Compound	Space group	Case	observed	Functional	Remark	Result
HfZrAsP	P63mc	Na substituting for Zr, 1 in 8	-	PET-OMAD-S (machine-learned potential)	-	ΔE_sub 2.66 eV
filled skutterudite BaOs4Sb12	-	neutral osmium-site vacancy, supercell of 34 atoms	-	vdW-DF	-	DOS within ~0.4 eV of E_F 0.475 states/eV per atom
zinc metatitanate	Cmc2_1	(010) surface, 20.5 Å thick film	-	HSE06	-	E_vac − E_VBM 7.08 eV
Cu2ZnSnS4	I-4	Ge substituting for Zn, 1 in 4	-	vdW-DF-cx	-	calculated HOMO-LUMO energy gap ΔE_HL 0.092 eV
Zr-Fe-Ni-Pd compound ZrFeNi2Pd2	Imm2	-	-	EAM (force field)	-	atomic volume 14.2 Å3/atom
barium nickel oxide (Ba3NiO5)	I4/mcm	sulfur-on-oxygen substitution (next to 6 Ba), on 1 of 20 sublattice sites	-	r2SCAN	doubtful	ΔE_sub 2.02 eV
PdAu3Cu2In3	P-62m	neutral B interstitial, 27-atom cell	-	r2SCAN+SOC	-	DOS within ~0.4 eV of E_F 0.275 states/eV per atom
epsilon-tantalum nitride	P-62m	lithium-on-tantalum substitution (6-fold site), on 1 of 18 sublattice sites	-	HSE06	-	DOS within ~0.4 eV of E_F 0.135 states/eV per atom
InGa4P2Sb3	R3m	(11-20) surface, 6.3 Å thick film	-	HSE06	-	calculated electronic band gap 0.76 eV
CdAt3	C2	neutral astatine-site vacancy (site 3 of 4), 32-atom host supercell, Cd-rich regime	-	PBEsol	-	ΔE_f 1.48 eV
Fe-Pt-Ni compound Fe2PtNi5	Pbam	-	-	r2SCAN	-	crystal density 10.78 g/cc; avg. NN distance r_NN 2.474 Å; length of lattice vector a 5.093 Å; b-axis lattice constant 10.16 Å; unit-cell parameter c 3.573 Å; mean interatomic distance between platinum and its 12 nearest neighbouring atoms 2.572 Å
Pd-Au-Al compound Pd2Au6Al	C2/m	-	-	PET-OMAD-S (machine-learned potential)	-	enthalpy of formation -0.24 eV/atom
Pd-Au compound PdAu3	Pmm2	neutral oxygen interstitial defect, 32-atom host supercell, Au-rich regime	-	MACE-MPA-0 (machine-learned potential)	-	ΔE_f 1.29 eV
tellurium	P3_121	(0001) surface, 6.0 Å thick film	bulk Te (P3121): band gap 0.33 eV (0 K)	PBEsol+D3(BJ)	-	calculated electronic band gap 0.31 eV
silver zinc bromide (Ag2ZnBr4)	P-42m	-	-	BLYP+U	-	atomic volume 34.7 Å3/atom
CaIr2SiGe	P4/nmm	-	-	r2SCAN	-	length of lattice vector a 4.171 Å; unit-cell parameter c 9.919 Å